Compound	Symmetry	System	Functional	Remark	Result
HfPdSn	P63mc, #186	neutral Pd vacancy, 36-atom cell	DFT (r2SCAN)	-	density of states N(E) averaged over approximately EF ± 0.4 eV 0.233 states/eV per atom
Ag2AlF5	-	(010) surface slab, about 14 Å thick (on the ordered crystal's own axes), with Cl for the outermost F	HSEsol	-	ionization energy 8.31 eV
La6HfSc2	Immm, #71	-	DFT (r2SCAN)	-	E_form 0.11 eV/atom
Sc3Mo4	I4/mmm, #139	(100) face, 7.9 Å film	AM05	-	electron work function 2.84 eV
Au2In3Sb	P-4m2, #115	-	DFT (r2SCAN)	-	a 4.701 Å; c-axis lattice parameter 6.645 Å
Fe3Ru5Co2Ni4	Amm2, #38	-	PET-OMat-S (machine-learned potential)	-	incompressibility 141 GPa
Mg2CdZn2O5	C2, #5	neutral Mg vacancy, 30-atom cell	hybrid DFT (HSE06)	-	computed largest Eg near the Fermi energy 1.812 eV; computed energy of the lowest unoccupied state relative to the highest occupied state 0.135 eV; net spin magnetisation per cell 2 Bohr magnetons; largest on-site spin moment 0.618 Bohr magnetons
Pb2SO4F2	C2/c, #15	(001) face, 8.2 Å film	DFT (r2SCAN)	-	electron affinity (EA) 1.80 eV
LaNb2Al4	I4/mmm, #139	neutral Nb vacancy, 28-atom cell	TM	-	density of states N(E) averaged over approximately EF ± 0.4 eV 0.686 states/eV per atom
TiNb2CN2	I4/mmm	(110) surface, 8.7 Å film	DFT (r2SCAN)	-	surface energy per unit area 1.57 J/m^2
Nb2GaC MAX phase	-	C-site Ge, 1 in 8	DFT (PBEsol)	-	substitutional energy 4.07 eV
Ti4CoPd	P4/mmm, #123	(101) face, 11.4 Å film	DFT (PBEsol)	-	surface energy per unit area 2.26 J/m^2
W3SeO12	R-3, #148	-	SevenNet-l3i5 (machine-learned potential)	-	transverse acoustic velocity vT in polycrystalline form 3.757 km/s; elastic Debye temperature θD 523.7 K
Y8PtSe3S4	R-3m, #166	neutral Y vacancy (next to 3 S and 3 Se), 64-atom cell, from the pure elements	rMS-RPBEl	doubtful: it includes the strain energy of another functional's geometry	E_form 0.90 eV
Ba2F5	Ibam, #72	F-site S (site 2 of 3), 1 in 20	vdW-DF2	doubtful: the average over energy may be far from the value at the Fermi level itself, and can even change the other way	density of states N(E) averaged over approximately EF ± 0.4 eV 0.166 states/eV per atom
cubic Laves phase YbPt2	-	-	DFT (r2SCAN)	doubtful	density of states N(E) averaged over approximately EF ± 0.4 eV 4.349 states/eV per atom